Simulation summary

1. Ti2VGeB4 in P3m1: DFT (r2SCAN) volume 10.1 Å^3/atom
2. CuLuRaSe3 in C2/m, No. 12: DFT (r2SCAN) (remark: the crystal is unstable) reaction energy for release of solid selenium -0.66 eV per Se atom
3. Cu2O4TlV in P42/m, No. 84: DFT (r2SCAN) E_form -1.41 eV per atom
4. IrNi2Ta in Cmcm, No. 63: DFT (r2SCAN) crystal density 15.65 g/cm^3, energy relative to the most stable decomposition products -19 meV per atom, cohesion energy 6.59 eV per atom, density of states at the Fermi energy 0.28 per eV per atom
5. CdKN3O6 in R3, No. 146: hybrid DFT (HSE06) computed bandgap 4.14 eV
6. BrClMn in Pmn21, No. 31: hybrid DFT (HSE06) volume 24.9 Å^3/atom
7. FeMnSb in F-43m, No. 216: DFT (r2SCAN) computed bandgap 0.00 eV
8. CoO3V in P-1, No. 2: r2SCAN+U FM stabilisation energy with both spin configurations on a common structure -23.6 meV per magnetic atom, change in ferromagnetic stabilization energy per 1% increase in volume 1.14 meV per magnetic atom, relative volume excess of the ferromagnetic state over the antiparallel spin state 0.39 %, local moment size ratio mFM/m_AFM 1.03, −Δ(EFM − E_AFM)/(EFM − E_AFM) for a 1% volume increase 4.8 %, energy of the ferromagnetic state relative to the antiferromagnetic state at the same geometry 24 meV per magnetic atom